Crystal & Symmetry & System & Theory & Remark & Result \\
\hline
one Sr atom on free-standing monolayer 1T-HfSe2 with one Se vacancy in the upper face & - & - & rev-vdW-DF2 on r²SCAN+rVV10 geometries & the same calculation in r2SCAN+rVV10 missed its lab check; may not be converged & energy at the penetration transition state, referenced to the free atom 0.03 eV; transition-state energy for passing through the sheet, relative to an adatom on the pristine sheet 3.19 eV \\
diffusion of W along the coincidence interface between Ir(111) and Ti-terminated TiN(111) & - & surface cell ratio 16:13, misorientation 13.9°, ε1 = 0.8% and ε2 = 0.8% in TiN & PBEsol & the same calculation in r2SCAN missed its lab check; an idealized interface; metastable, as the host can rebuild around the defect & Q ∥ [-101] (incl. any defect formation) 4.67 eV; Q ∥ [1-21] (incl. any defect formation) 4.67 eV; activation energy in the easiest direction minus the bulk value -0.49 eV; lowest grain-boundary diffusion activation energy relative to bulk, including the segregation energy -0.31 eV \\
one selenium atom on free-standing monolayer hexagonal BN with a 21.8° tilt boundary made of pentagons and heptagons, with B–B bonds & - & inequivalent top and bottom sides of the relaxed defect, top assigned to one of them by convention & RPBE-D3(0) on r²SCAN+rVV10 geometries & r2SCAN+rVV10 missed the one such barrier measured; bonds of the sheet break open; the atom probably desorbs more easily than it passes; partly strain, at r2SCAN+rVV10's lattice constant & barrier for passage through the layer for an atom arriving from above, measured from where it lands 5.40 eV; penetration barrier from the landing site, approaching from below 4.26 eV \\
H/Si0.5Ge0.5(100)-(2×1) (1 H per dimer atom) + HF (3.3 nm⁻²) & - & recoil ejection of GeHSiF3 from the surface, single trajectory, recoil energy 6.279 eV, whole GeHSiF3 group kicked along the outward surface normal, 2 Ge–Ge bonds to the surface, group's Ge atom 3.13 Å below the topmost atom, 1.22 nm² cell, 0 K & r²SCAN molecular dynamics & - & E_kin,⊥(GeHSiF3) at t = 19.3 fs 5.53 eV; E_kin,⊥(GeHSiF3) at t = 40.3 fs 4.10 eV; E_kin,⊥(GeHSiF3) at t = 64.3 fs 2.68 eV; E_kin,⊥(GeHSiF3) at t = 95.8 fs 1.40 eV; E_kin,⊥(GeHSiF3) at t = 143.8 fs 0.55 eV; E_kin,⊥(GeHSiF3) at t = 224.8 fs 0.25 eV \\
bulk InAs (F-43m) in which 3.12% of the indium sites are occupied by manganese (impurity density 5.6×10²⁰ cm⁻³) & - & periodic doping, neutral charge state, lattice vectors held at pristine r2SCAN+rVV10 values, SOC off & LAK on r²SCAN geometries & the same calculation in HSE06 missed its lab check & computed E_g(charged) − E_g(neutral) for the undoped host with as many holes in jellium 0.004 eV; optical gap widening in a charged cell of the undoped host with as many holes and a uniform negative background 0.357 eV; m*_opt (undoped host + jellium, same hole concentration) 0.492 m_e; unscreened intraband plasma energy ħω_p of the undoped host cell charged with an equal number of holes in jellium 1.25 eV \\
reaction Al(C2H5)3* → Al(C2H5)2* + C2H5* on Al-terminated γ-TiAl(110) precovered with 3.7 N(CH3)2 per nm² & - & supercell area of 1.37 nm² & rev-vdW-DF2 & this method missed its lab check on clean surfaces' barriers; the barrier may be far too high, as the path may not begin at the reactant's lowest pose; the layer rearranges into a higher form than its reference, and a lower one may exist; getting through the layer probably has a higher barrier & transition-state energy referenced to the vapour-phase reactant 0.15 eV \\
W(110) (clean surface) & - & ordered monolayer of the carboxylic acid C12H24O3 (R-COOH → RCOO* + ½ H2, R = 11-hydroxyundecyl), areal density 4.04 nm⁻², 2-molecule supercell & optB88-vdW on rev-vdW-DF2 geometries & this kind of calculation missed its lab check; such changes were mostly too negative; noisy by about 0.05 eV; a carboxylate has bent over, and binds through its carbon too & ΔΦ -1.96 eV \\
tetragonal BaTiO3 & No. 99 & Au dopant on a Ti site & DD-RSH-CAM & the perfect host is probably unstable at 0 K & PL FWHM (300 K, hole capture, initial charge -2) 0.77 eV \\
reaction HI* → H* + I* on Rh(111) precovered with 1.9 (Cp) per nm² & - & supercell area of 1.57 nm² & RPBE//rev-vdW-DF2 & not checked against measurements & ΔE of reaction with adsorbates at infinite separation -2.00 eV \\
Ni3Si & No. 221 & one I atom captured by the Ni monovacancy & r²SCAN & not checked against measurements; the lowest interstitial has a host atom off its site, which may take a high barrier to reach; the whole cell distorts with the interstitial, so it may depend much on the cell's size; the small cell strains the interstitial, raising its energy & base-10 logarithm of the number of vacancies per host atom needed to bind half of the iodine atoms at 100 °C -58.8; base-10 logarithm of the number of vacancies per host atom needed to bind half of the iodine atoms at 400 °C -32.2; base-10 logarithm of the number of vacancies per host atom needed to bind half of the iodine atoms at 800 °C -19.9 \\
4H-SiC & No. 186 & Mg dopant on a Si site next to a P dopant on a Si site, 4H polytype, charge +1, C1 symmetry, atom: the defect's P, with 4 C as neighbours & r²SCAN & - & highest local vibrational mode (LVM) frequency with only this atom allowed to move 561 cm^-1; ν̃_E (intermediate-stiffness axis, all other atoms fixed) 509 cm^-1; Einstein-oscillator wavenumber ν̃_E for one atom vibrating along its axis of smallest force constant in an otherwise rigid lattice 503 cm^-1 \\
rearranged form of bare monoclinic HfO2(001), then modified (O replaced by S: 8.5 per nm²) & - & recoil ejection of Hf from the surface, kick along the outward normal to the Hf atom, which has 2 Hf-O and 4 Hf-S bonds to the surface and lies 1.38 Å below the highest atom, 1.06 nm² cell at 0 K & RPBE on r²SCAN geometries & not checked against measurements & unrelaxed binding energy of Hf (cost of removal as a neutral atom, all atoms fixed) 16.14 eV \\
bare Pt(111) & - & ordered monolayer of the alkyne C12H5F17 (R-C≡CH → RCC* + ½ H2, R = 1H,1H,2H,2H-perfluorodecyl), 3 molecules per nm², 1 per cell & r²SCAN+rVV10 on rev-vdW-DF2 geometries & this kind of calculation missed its lab check; such changes were mostly too negative & ΔΦ -0.52 eV \\
amorphous LaAlO3 & - & reaction Al-O + H2 → Al-H + H-O of one molecule with one Al-O bond, at one 1.78 Å bond picked as typical, with the attacked Al bonded to 4 O, and the leaving O to 2 Al and 1 La at angles of 114° and 122° to the bond & rev-vdW-DF2 on r²SCAN+rVV10 geometries & barely checked against measurements; a learned potential made the glass; other bonds change too; probably about 0.2 eV too low, to judge by coupled cluster on molecules; the search is unsure in glasses with a metal & ΔE‡ (relative to the separated gas molecule and glass) 2.12 eV \\
gaseous GaHFCl & - & name: chlorofluorohydridogallium & G0W0@ωB97X-D3(BJ)//ωB97X-D3(BJ) & - & binding energy of occupied level 1, counted from the highest, with levels of like energy grouped 12.2 eV \\
O vacancy with 2 N in place of 2 O beside it near the interface of orthorhombic Hf0.5Zr0.5O2(100) on amorphous Al2O3 & - & in the amorphous Al2O3, 0.7 Å away from interface 1 & HSE06 & one site in one model; a lower structure may be missing; not checked against measurements & passivation reaction energy (negative if exothermic) exchanging atoms with N2 molecules and O2 molecules (Fermi level at mid-gap of orthorhombic Hf0.5Zr0.5O2) 8.51 eV \\
amorphous In-Zn mixed oxide with a molar In-to-Zn ratio of 1:1 & - & O atom (bonded to 3 In and 1 Zn; 3.27 Å from the defect) at an O vacancy holding one H (charge +1; as H on metal; the missing O was bonded to 1 In and 2 Zn; nearest metals Zn at 1.8 Å, Zn at 1.9 Å, In at 2.4 Å, In at 3.4 Å and Zn at 3.5 Å) & LAK on r²SCAN geometries & such values missed their lab check; a learned potential made the glass & nuclear quadrupole coupling constant C_Q of ¹⁷O 2.40 MHz \\
aqueous cleavage of the Si-C bond of Si(OH)F2-CH2SiH3 (a cluster model of SiC or SiCO) by water (helped by ethylenediamine) & - & microsolvated by 3 extra waters, 1 mol/L etchant, associative route & ωB97M-V/SMD//B3LYP-D4 & this method missed its lab check & electronic energy of the pre-reaction complex with respect to the separated reactants -70.4 kJ/mol; ΔE_el(separated reactants → TS1, Si–O formation + H transfer) -17.8 kJ/mol; E_el(adduct intermediate) − E_el(separated reactants) -89.1 kJ/mol; ΔE‡_elec (separated reactants → TS2, Si–C bond rupture, 2 × H transfer) 48.0 kJ/mol; electronic energy of the product complex relative to the isolated reactants -153.5 kJ/mol \\
orthorhombic (Pca2_1) Hf0.5Zr0.5O2(001) ferroelectric capacitor with O-terminated RuO2(100) electrodes at zero bias & - & 8 cation planes thick, ordered alloy, rutile RuO2 strained to fit the film, abrupt single-domain model, polarization counted from cubic fluorite, with 1 O added for each outermost cation at its top interface & LDA on r²SCAN+rVV10 geometries & not checked against measurements; carriers spilled into the film in r2SCAN+rVV10, so barriers and fields reflect a pinned band edge, not the interface; sensitive to spin & difference in average electron barrier height of the two interfaces (polarization up minus down) 1.29 eV \\
the reaction HiPr-amd* → iPr-amd* + H* on Al-terminated NiAl(100) & - & HiPr-amd: N,N'-diisopropylacetamidine, iPr-amd: N,N'-diisopropylacetamidinate & optB88-vdW//rev-vdW-DF2 & not checked against measurements & ΔE of reaction with adsorbates at infinite separation -0.56 eV \\
CoCl2(10-14) with an extra CoCl2 formula unit & - & ligand transfer Cl* + HCOOH → HCOO* + HCl, which hands HCOO to the added Co atom (originally bonded to 4 Cl), 1.49 nm² supercell & RPBE//r²SCAN+rVV10 & not checked against measurements & adsorption energy of the reactant in the initial state, negative when bound -0.63 eV; energy of reaction between the separated reactants and the separated products 0.40 eV; reaction energy from the separated reactants to the adsorbed products, before desorption 0.52 eV; E_des(product) -0.12 eV; E_rxn for the most stable form of the surface found, isolated reactants to isolated products 0.11 eV \\
the gas-phase ligand exchange RhCl3 + SiH2I2 → RhCl2I + SiH2ClI & - & - & CCSD(T)//ωB97X-D3(BJ) & not checked against measurements; a ground state's spin is unsure; its basis overbinds saddles with such heavy atoms, so the barrier is probably too low & activation enthalpy at 298 K relative to the separated reactants on the singlet surface -69.6 kJ/mol \\
(101) surface of α-cristobalite SiO2 with 4.9 Q³ silanols/nm² & - & band of the umbrella of CH3 bonded to O (one mode per cell) at the reacting site after the step O-H* + Hf(MeCp)2Me(OMe) → O-Hf(MeCp)Me(OMe)* + MeCpH, 1.6 nm² surface cell & PBEsol & not checked against measurements; the product may have lower forms; rough, from few k-points & total in-plane IR intensity per cell (both components added) 1.8 km/mol \\
SiH3Cl adsorbed on Si-terminated IrSi(011) (axes b < a < c) precovered with 7.6 Si per nm² & - & 1.57 nm² cell & rev-vdW-DF2 & - & Bader charge on the adsorbate (net) -0.04 e; change in work function due to adsorption -0.06 eV; maximum harmonic vibrational wavenumber of the adsorbate 2195 cm^-1 \\
solution-phase equilibrium [Cu(C3H4N2)2(H2O)4]²⁺ ⇌ [Cu(C3H4N2)2(OH)(H2O)2]⁺ + H⁺ + H2O (solvent: water) & - & ligand, in any protonation state: pyrazole & PBE0-D3(BJ)/SMD//B3LYP-D4 with no outer waters and a literature proton hydration energy & the same calculation in ωB97M-V/SMD missed its lab check; the method's mean absolute error on like measurements is 4.1 log units & dissociation constant (pKa, 25 °C) 6.2 \\
Mg on Ga's site with added H near the interface of SiO2 on the polar faces of GaN & - & SiO2/GaN interface 1, gallium-polar (0001) orientation of the GaN, 3.5 Å into the GaN & HISS & one site in one model; shallow levels aren't counted & charge state with the lowest formation energy at every Fermi level in the GaN gap 0.00 e \\
gaseous MoO2Cl(NH2) & - & name: amidochlorodioxomolybdenum & binary-encounter-Bethe (BEB) theory on G0W0 levels//ωB97X-D3(BJ) & not checked against measurements & total ionisation cross section σ_ion for 12 eV electrons 0.105 Å²; total ionisation cross section σ_ion for 15 eV electrons 1.36 Å²; total ionisation cross section σ_ion for 20 eV electrons 4.25 Å²; total ionisation cross section σ_ion for 30 eV electrons 8.35 Å²; total ionisation cross section σ_ion for 50 eV electrons 12.0 Å²; total ionisation cross section σ_ion for 70 eV electrons 13.1 Å² \\
reaction Si2H6* → 2 SiH3* on Si-terminated NiSi2(111) precovered with 1.7 PF3 per nm² & - & supercell area of 1.15 nm² & optB88-vdW//rev-vdW-DF2 & not checked against measurements; an adsorbed state may be short-lived & ΔE of reaction with adsorbates at infinite separation -1.13 eV \\
GaN & - & Mn dopant on a Ga site next to the F interstitial, charge +1, spin 1, about Cs symmetry, nucleus: F with 1 Mn at 1.85 Å and 2 Ga at 2.03 Å, part of the defect, 1.85 Å from the atom with the most spin & DD-PBE0 on HSE06 geometries & may be spin-contaminated & ¹⁹F isotropic hfc constant 19.5 MHz; ¹⁹F axial hyperfine parameter (A∥ − a_iso)/2 -7.33 MHz; ∫(ρ↑ − ρ↓) dV over the atom's Voronoi cell -0.003 electrons \\
amorphous InGaZnO_x (In/Ga/Zn molar ratio 1/3/2) & - & Ga atom (bonded to 5 O; to 4 O without the defect; 2.64 Å from the defect) at an O vacancy (charge 0; the missing O was bonded to 3 Ga; nearest metals Ga at 1.6 Å, Ga at 2.5 Å, Zn at 2.6 Å, Ga at 2.6 Å and Ga at 3.3 Å) & LAK on r²SCAN geometries & such values missed their lab check; a learned potential made the glass & ⁷¹Ga quadrupole coupling C_Q (eQV_zz/h) -16.3 MHz \\
wurtzite AlN & P63mc & Be on Al's site next to Ca on Al's site, charge -1, spin 1/2, about C1 symmetry, nucleus: Ca with 5 N at 2.18 to 2.92 Å, part of the defect, 2.21 Å from the atom with the most spin & PBEsol on HSE06 geometries & the isotropic part lacks core polarization & isotropic ⁴³Ca hyperfine coupling a -5.26 MHz; anisotropic ⁴³Ca hyperfine constant b (A∥ = a + 2b) -7.93 MHz \\
amorphous InGaZnO_x (In/Ga/Zn molar ratio 4/1/1) & - & In atom (bonded to 5 O; 3.24 Å from the defect) at interstitial H (charge +1; as a hydroxyl; nearest metals Ga at 2.3 Å, Ga at 2.6 Å, In at 2.7 Å, Zn at 3.2 Å and In at 3.2 Å) & HSE06 on r²SCAN geometries & such values missed their lab check, which had only other elements; a learned potential made the glass & ¹¹⁵In nuclear quadrupole coupling constant (C_Q) 119 MHz \\